DFT results

According to optB88-vdW//rev-vdW-DF2, SiH3CH3 on the Si/Ti-terminated (0001) surface of Ti5Si3 (remark: the same calculation in rev-vdW-DF2 missed its lab check on binding energies; the program warned about an electronic state) has an adsorption Gibbs free energy ΔG_ads(T, p) at T = 200 °C and p = 10 Pa, harmonic approximation of -1.12 eV, an adsorption Gibbs free energy ΔG_ads(T, p) at T = 300 °C and p = 10 Pa, harmonic approximation of -0.86 eV and an adsorption Gibbs free energy ΔG_ads(T, p) at T = 400 °C and p = 10 Pa, harmonic approximation of -0.60 eV. According to rev-vdW-DF2, Hdmpd adsorbed on Ru(10-15) (Hdmpd: 2,4-dimethyl-1,3-pentadiene) (remark: this method missed its lab check on binding energies) has an adsorption Gibbs free energy ΔG_ads(T, p) at T = 200 °C and p = 10 Pa, harmonic approximation of -1.81 eV, an adsorption Gibbs free energy ΔG_ads(T, p) at T = 300 °C and p = 10 Pa, harmonic approximation of -1.51 eV and an adsorption Gibbs free energy ΔG_ads(T, p) at T = 400 °C and p = 10 Pa, harmonic approximation of -1.21 eV. According to rev-vdW-DF2, CH3NCH2 on the Al/Co-terminated (110) surface of CoAl (remark: this method missed its lab check on binding energies) has an adsorption Gibbs free energy ΔG_ads(T, p) at T = 200 °C and p = 10 Pa, harmonic approximation of -0.66 eV, an adsorption Gibbs free energy ΔG_ads(T, p) at T = 300 °C and p = 10 Pa, harmonic approximation of -0.38 eV and an adsorption Gibbs free energy ΔG_ads(T, p) at T = 400 °C and p = 10 Pa, harmonic approximation of -0.10 eV. According to r2SCAN+rVV10//rev-vdW-DF2, CH2NH(ads) on Mo(111) (remark: the same calculation in rev-vdW-DF2 missed its lab check on binding energies) has an adsorption Gibbs free energy ΔG_ads(T, p) at T = 200 °C and p = 10 Pa, harmonic approximation of -1.33 eV, an adsorption Gibbs free energy ΔG_ads(T, p) at T = 300 °C and p = 10 Pa, harmonic approximation of -1.06 eV and an adsorption Gibbs free energy ΔG_ads(T, p) at T = 400 °C and p = 10 Pa, harmonic approximation of -0.80 eV. According to optB88-vdW//rev-vdW-DF2, cyclo[C(CH2)CHCHCHCH] adsorbed on Al/Sc-terminated Al3Sc(111) (remark: the same calculation in rev-vdW-DF2 missed its lab check on binding energies) has an adsorption Gibbs free energy ΔG_ads(T, p) at T = 200 °C and p = 10 Pa, harmonic approximation of -1.07 eV, an adsorption Gibbs free energy ΔG_ads(T, p) at T = 300 °C and p = 10 Pa, harmonic approximation of -0.79 eV and an adsorption Gibbs free energy ΔG_ads(T, p) at T = 400 °C and p = 10 Pa, harmonic approximation of -0.51 eV. According to r2SCAN+rVV10//rev-vdW-DF2, SiF2(ads) on Ir(211) (remark: the same calculation in rev-vdW-DF2 missed its lab check on binding energies) has an adsorption Gibbs free energy ΔG_ads(T, p) at T = 200 °C and p = 10 Pa, harmonic approximation of -2.69 eV, an adsorption Gibbs free energy ΔG_ads(T, p) at T = 300 °C and p = 10 Pa, harmonic approximation of -2.44 eV and an adsorption Gibbs free energy ΔG_ads(T, p) at T = 400 °C and p = 10 Pa, harmonic approximation of -2.19 eV. According to optB88-vdW//rev-vdW-DF2, SiH3N(C(CH3)(NCH3))(CH3) adsorbed on Ru/Si-terminated CsCl-type RuSi(110) (remark: the same calculation in rev-vdW-DF2 missed its lab check on binding energies; some starts fell apart, so it may be short-lived) has an adsorption Gibbs free energy ΔG_ads(T, p) at T = 200 °C and p = 10 Pa, harmonic approximation of -0.68 eV, an adsorption Gibbs free energy ΔG_ads(T, p) at T = 300 °C and p = 10 Pa, harmonic approximation of -0.37 eV and an adsorption Gibbs free energy ΔG_ads(T, p) at T = 400 °C and p = 10 Pa, harmonic approximation of -0.05 eV. At the RPBE//rev-vdW-DF2 level, atomic Br adsorbed on Si/Ti-terminated C54-TiSi2(131) (axes a < b < c) (remark: the same calculation in rev-vdW-DF2 missed its lab check on binding energies) shows an adsorption Gibbs free energy ΔG_ads(T, p) at T = 200 °C and p = 10 Pa, harmonic approximation of -2.34 eV, an adsorption Gibbs free energy ΔG_ads(T, p) at T = 300 °C and p = 10 Pa, harmonic approximation of -2.14 eV and an adsorption Gibbs free energy ΔG_ads(T, p) at T = 400 °C and p = 10 Pa, harmonic approximation of -1.94 eV. According to optB88-vdW//rev-vdW-DF2, TaI5 on the Si-terminated (10-12) surface of TaSi2 (remark: the same calculation in rev-vdW-DF2 missed its lab check on binding energies; some starts fell apart, so it may be short-lived) has an adsorption Gibbs free energy ΔG_ads(T, p) at T = 200 °C and p = 10 Pa, harmonic approximation of -1.15 eV, an adsorption Gibbs free energy ΔG_ads(T, p) at T = 300 °C and p = 10 Pa, harmonic approximation of -0.86 eV and an adsorption Gibbs free energy ΔG_ads(T, p) at T = 400 °C and p = 10 Pa, harmonic approximation of -0.57 eV. At the r2SCAN+rVV10//rev-vdW-DF2 level, Si2H6 adsorbed on Si-terminated PtSi(011) (axes b < a < c) (remark: the same calculation in rev-vdW-DF2 missed its lab check on binding energies) shows an adsorption Gibbs free energy ΔG_ads(T, p) at T = 200 °C and p = 10 Pa, harmonic approximation of 0.70 eV, an adsorption Gibbs free energy ΔG_ads(T, p) at T = 300 °C and p = 10 Pa, harmonic approximation of 0.90 eV and an adsorption Gibbs free energy ΔG_ads(T, p) at T = 400 °C and p = 10 Pa, harmonic approximation of 1.11 eV. According to r2SCAN+rVV10//rev-vdW-DF2, the SiI4 adsorbate on the Si termination of TiSi(210) (axis convention b < c < a) (remark: the same calculation in rev-vdW-DF2 missed its lab check on binding energies; an adsorbate has partly split; some starts fell apart, so it may be short-lived) has an adsorption Gibbs free energy ΔG_ads(T, p) at T = 200 °C and p = 10 Pa, harmonic approximation of -1.38 eV, an adsorption Gibbs free energy ΔG_ads(T, p) at T = 300 °C and p = 10 Pa, harmonic approximation of -1.13 eV and an adsorption Gibbs free energy ΔG_ads(T, p) at T = 400 °C and p = 10 Pa, harmonic approximation of -0.88 eV. At the r2SCAN+rVV10//rev-vdW-DF2 level, Al(CH3CH(CH3)O)I2 adsorbed on the aluminum-terminated (110) surface of γ-phase TiAl (remark: the same calculation in rev-vdW-DF2 missed its lab check on binding energies; some starts fell apart, so it may be short-lived; the slab's lower magnetic state isn't used) shows an adsorption Gibbs free energy ΔG_ads(T, p) at T = 200 °C and p = 10 Pa, harmonic approximation of -1.51 eV, an adsorption Gibbs free energy ΔG_ads(T, p) at T = 300 °C and p = 10 Pa, harmonic approximation of -1.21 eV and an adsorption Gibbs free energy ΔG_ads(T, p) at T = 400 °C and p = 10 Pa, harmonic approximation of -0.91 eV. At the r2SCAN+rVV10//rev-vdW-DF2 level, PH3 on the Co/Si-terminated (100) surface of CoSi (remark: the same calculation in rev-vdW-DF2 missed its lab check on binding energies; the slab's lower magnetic state isn't used) shows an adsorption Gibbs free energy ΔG_ads(T, p) at T = 200 °C and p = 10 Pa, harmonic approximation of -0.64 eV, an adsorption Gibbs free energy ΔG_ads(T, p) at T = 300 °C and p = 10 Pa, harmonic approximation of -0.41 eV and an adsorption Gibbs free energy ΔG_ads(T, p) at T = 400 °C and p = 10 Pa, harmonic approximation of -0.18 eV. At the optB88-vdW//rev-vdW-DF2 level, AlH3(N(CH3)3) adsorbed on the W(110) surface (remark: the same calculation in rev-vdW-DF2 missed its lab check on binding energies) shows an adsorption Gibbs free energy ΔG_ads(T, p) at T = 200 °C and p = 10 Pa, harmonic approximation of -2.30 eV, an adsorption Gibbs free energy ΔG_ads(T, p) at T = 300 °C and p = 10 Pa, harmonic approximation of -2.03 eV and an adsorption Gibbs free energy ΔG_ads(T, p) at T = 400 °C and p = 10 Pa, harmonic approximation of -1.76 eV. At the rev-vdW-DF2 level, Al(CH3)2Cl on the Al/Ni-terminated (110) surface of NiAl (remark: this method missed its lab check on binding energies) shows an adsorption Gibbs free energy ΔG_ads(T, p) at T = 200 °C and p = 10 Pa, harmonic approximation of 0.16 eV, an adsorption Gibbs free energy ΔG_ads(T, p) at T = 300 °C and p = 10 Pa, harmonic approximation of 0.43 eV and an adsorption Gibbs free energy ΔG_ads(T, p) at T = 400 °C and p = 10 Pa, harmonic approximation of 0.69 eV. According to r2SCAN+rVV10//rev-vdW-DF2, CH4 adsorbed on Al/Rh-terminated RhAl(110) (remark: the same calculation in rev-vdW-DF2 missed its lab check on binding energies) has an adsorption Gibbs free energy ΔG_ads(T, p) at T = 200 °C and p = 10 Pa, harmonic approximation of 0.64 eV, an adsorption Gibbs free energy ΔG_ads(T, p) at T = 300 °C and p = 10 Pa, harmonic approximation of 0.79 eV and an adsorption Gibbs free energy ΔG_ads(T, p) at T = 400 °C and p = 10 Pa, harmonic approximation of 0.93 eV. At the r2SCAN+rVV10//rev-vdW-DF2 level, NO on the Si-terminated (110) surface of Mo5Si3 (remark: the same calculation in rev-vdW-DF2 missed its lab check on binding energies) shows an adsorption Gibbs free energy ΔG_ads(T, p) at T = 200 °C and p = 10 Pa, harmonic approximation of -1.60 eV, an adsorption Gibbs free energy ΔG_ads(T, p) at T = 300 °C and p = 10 Pa, harmonic approximation of -1.33 eV and an adsorption Gibbs free energy ΔG_ads(T, p) at T = 400 °C and p = 10 Pa, harmonic approximation of -1.07 eV. At the r2SCAN+rVV10//rev-vdW-DF2 level, Rh(MeCp)(chd) adsorbed on Rh(211) (chd: 1,3-cyclohexadiene) (remark: the same calculation in rev-vdW-DF2 missed its lab check on binding energies; the slab's lower magnetic state isn't used) shows an adsorption Gibbs free energy ΔG_ads(T, p) at T = 200 °C and p = 10 Pa, harmonic approximation of -2.31 eV, an adsorption Gibbs free energy ΔG_ads(T, p) at T = 300 °C and p = 10 Pa, harmonic approximation of -2.00 eV and an adsorption Gibbs free energy ΔG_ads(T, p) at T = 400 °C and p = 10 Pa, harmonic approximation of -1.70 eV. According to optB88-vdW//rev-vdW-DF2, SiO on the Mo/Si-terminated (110) surface of tetragonal MoSi2 (remark: the same calculation in rev-vdW-DF2 missed its lab check on binding energies) has an adsorption Gibbs free energy ΔG_ads(T, p) at T = 200 °C and p = 10 Pa, harmonic approximation of -1.08 eV, an adsorption Gibbs free energy ΔG_ads(T, p) at T = 300 °C and p = 10 Pa, harmonic approximation of -0.82 eV and an adsorption Gibbs free energy ΔG_ads(T, p) at T = 400 °C and p = 10 Pa, harmonic approximation of -0.57 eV. According to rev-vdW-DF2, HI(ads) on Ni(111) (remark: this method missed its lab check on binding energies; some starts fell apart, so it may be short-lived) has an adsorption Gibbs free energy ΔG_ads(T, p) at T = 200 °C and p = 10 Pa, harmonic approximation of 0.45 eV, an adsorption Gibbs free energy ΔG_ads(T, p) at T = 300 °C and p = 10 Pa, harmonic approximation of 0.67 eV and an adsorption Gibbs free energy ΔG_ads(T, p) at T = 400 °C and p = 10 Pa, harmonic approximation of 0.88 eV. According to rev-vdW-DF2, SiCl2F2 on the Si-terminated (10-12) surface of NbSi2 (remark: this method missed its lab check on binding energies) has an adsorption Gibbs free energy ΔG_ads(T, p) at T = 200 °C and p = 10 Pa, harmonic approximation of 0.88 eV, an adsorption Gibbs free energy ΔG_ads(T, p) at T = 300 °C and p = 10 Pa, harmonic approximation of 1.11 eV and an adsorption Gibbs free energy ΔG_ads(T, p) at T = 400 °C and p = 10 Pa, harmonic approximation of 1.35 eV. According to r2SCAN+rVV10//rev-vdW-DF2, Al(CH3)ClI adspecies on the Al termination of CuAl2(001) (theta phase) (remark: the same calculation in rev-vdW-DF2 missed its lab check on binding energies) has an adsorption Gibbs free energy ΔG_ads(T, p) at T = 200 °C and p = 10 Pa, harmonic approximation of -0.43 eV, an adsorption Gibbs free energy ΔG_ads(T, p) at T = 300 °C and p = 10 Pa, harmonic approximation of -0.16 eV and an adsorption Gibbs free energy ΔG_ads(T, p) at T = 400 °C and p = 10 Pa, harmonic approximation of 0.11 eV. At the optB88-vdW//rev-vdW-DF2 level, CH3C(CH2)NC(CH3)NC(CH3)CH3/δ-Ni2Si(100) (Ni-terminated, axes b < a < c) (remark: the same calculation in rev-vdW-DF2 missed its lab check on binding energies) shows an adsorption Gibbs free energy ΔG_ads(T, p) at T = 200 °C and p = 10 Pa, harmonic approximation of -1.17 eV, an adsorption Gibbs free energy ΔG_ads(T, p) at T = 300 °C and p = 10 Pa, harmonic approximation of -0.82 eV and an adsorption Gibbs free energy ΔG_ads(T, p) at T = 400 °C and p = 10 Pa, harmonic approximation of -0.48 eV. At the rev-vdW-DF2 level, CH3CH(CH3)CH3 on the Al-terminated (110) surface of Al3Ti (remark: this method missed its lab check on binding energies) shows an adsorption Gibbs free energy ΔG_ads(T, p) at T = 200 °C and p = 10 Pa, harmonic approximation of 0.75 eV, an adsorption Gibbs free energy ΔG_ads(T, p) at T = 300 °C and p = 10 Pa, harmonic approximation of 0.96 eV and an adsorption Gibbs free energy ΔG_ads(T, p) at T = 400 °C and p = 10 Pa, harmonic approximation of 1.18 eV. According to r2SCAN+rVV10//rev-vdW-DF2, HCl adsorbate on Si-terminated RhSi(011) with the MnP structure (lattice axes b < a < c) (remark: the same calculation in rev-vdW-DF2 missed its lab check on binding energies) has an adsorption Gibbs free energy ΔG_ads(T, p) at T = 200 °C and p = 10 Pa, harmonic approximation of 0.59 eV, an adsorption Gibbs free energy ΔG_ads(T, p) at T = 300 °C and p = 10 Pa, harmonic approximation of 0.78 eV and an adsorption Gibbs free energy ΔG_ads(T, p) at T = 400 °C and p = 10 Pa, harmonic approximation of 0.98 eV. At the rev-vdW-DF2 level, Al(N(CH3)2)2Cl adsorbed on Al-terminated RuAl(100) (remark: this method missed its lab check on binding energies) shows an adsorption Gibbs free energy ΔG_ads(T, p) at T = 200 °C and p = 10 Pa, harmonic approximation of -1.56 eV, an adsorption Gibbs free energy ΔG_ads(T, p) at T = 300 °C and p = 10 Pa, harmonic approximation of -1.23 eV and an adsorption Gibbs free energy ΔG_ads(T, p) at T = 400 °C and p = 10 Pa, harmonic approximation of -0.91 eV. At the RPBE//rev-vdW-DF2 level, SiCl2 adsorbed on the (010) surface of ScSi with mixed Sc/Si termination (lattice parameters c < a < b) (remark: the same calculation in rev-vdW-DF2 missed its lab check on binding energies) shows an adsorption Gibbs free energy ΔG_ads(T, p) at T = 200 °C and p = 10 Pa, harmonic approximation of -1.11 eV, an adsorption Gibbs free energy ΔG_ads(T, p) at T = 300 °C and p = 10 Pa, harmonic approximation of -0.86 eV and an adsorption Gibbs free energy ΔG_ads(T, p) at T = 400 °C and p = 10 Pa, harmonic approximation of -0.61 eV. At the rev-vdW-DF2 level, CO adsorbed on the NiSi (010) facet terminated by nickel and silicon (b axis shortest, c axis longest) (remark: this method missed its lab check on binding energies) shows an adsorption Gibbs free energy ΔG_ads(T, p) at T = 200 °C and p = 10 Pa, harmonic approximation of -0.10 eV, an adsorption Gibbs free energy ΔG_ads(T, p) at T = 300 °C and p = 10 Pa, harmonic approximation of 0.13 eV and an adsorption Gibbs free energy ΔG_ads(T, p) at T = 400 °C and p = 10 Pa, harmonic approximation of 0.35 eV. According to rev-vdW-DF2, WBr5 on tetragonal WSi2(112) with Si termination (remark: this method missed its lab check on binding energies) has an adsorption Gibbs free energy ΔG_ads(T, p) at T = 200 °C and p = 10 Pa, harmonic approximation of -1.95 eV, an adsorption Gibbs free energy ΔG_ads(T, p) at T = 300 °C and p = 10 Pa, harmonic approximation of -1.66 eV and an adsorption Gibbs free energy ΔG_ads(T, p) at T = 400 °C and p = 10 Pa, harmonic approximation of -1.37 eV. According to rev-vdW-DF2, CH3NH2 on the Al-terminated (110) surface of Al3Ta (remark: this method missed its lab check on binding energies) has an adsorption Gibbs free energy ΔG_ads(T, p) at T = 200 °C and p = 10 Pa, harmonic approximation of 0.15 eV, an adsorption Gibbs free energy ΔG_ads(T, p) at T = 300 °C and p = 10 Pa, harmonic approximation of 0.40 eV and an adsorption Gibbs free energy ΔG_ads(T, p) at T = 400 °C and p = 10 Pa, harmonic approximation of 0.63 eV. At the rev-vdW-DF2 level, CH3I on the Si-terminated (110) surface of Mo3Si (remark: this method missed its lab check on binding energies) shows an adsorption Gibbs free energy ΔG_ads(T, p) at T = 200 °C and p = 10 Pa, harmonic approximation of 0.37 eV, an adsorption Gibbs free energy ΔG_ads(T, p) at T = 300 °C and p = 10 Pa, harmonic approximation of 0.59 eV and an adsorption Gibbs free energy ΔG_ads(T, p) at T = 400 °C and p = 10 Pa, harmonic approximation of 0.81 eV. At the RPBE//rev-vdW-DF2 level, CH2CHOH(ads) on Pt(111) (remark: the same calculation in rev-vdW-DF2 missed its lab check on binding energies) shows an adsorption Gibbs free energy ΔG_ads(T, p) at T = 200 °C and p = 10 Pa, harmonic approximation of 0.73 eV, an adsorption Gibbs free energy ΔG_ads(T, p) at T = 300 °C and p = 10 Pa, harmonic approximation of 0.99 eV and an adsorption Gibbs free energy ΔG_ads(T, p) at T = 400 °C and p = 10 Pa, harmonic approximation of 1.26 eV.